Computed values

| crystal | symmetry | case | method | remark | result | experiment |
|---|---|---|---|---|---|---|
| ordered Sc0.5Al0.5N | R-3m, #166 | - | DFT (PBEsol) | without LO-TO splitting | highest-frequency Γ mode without LO–TO splitting 740 cm⁻¹ | - |
| ordered In0.5Al0.5Sb | P-4m2, #115 | -2.25% (001) biaxial strain | DFT (PBEsol) | - | lowest optical phonon frequency at Γ (imaginary shown as negative) 41.38 cm⁻¹; average lattice thermal conductivity at 300 K 11.84 W/(m K); κph(300 K) perpendicular to the c axis 12.50 W/(m K); c-axis κ_lat at 300 K 10.52 W/(m K); isotopically pure lattice thermal conductivity κ_pure at 300 K, averaged over x, y and z 11.91 W/(m K) | - |
| L12 Pt3In | Pm-3m | - | SCAN | - | calculated energy gap 0.00 eV | band gap 0 eV (Cu3Au type, a metal, no gap) |
| NaCl-type BaTe | - | +2% biaxial strain in (001), no Poisson relaxation | DFT (PBEsol) | doubtful | electron band mass 0.36 m₀ | - |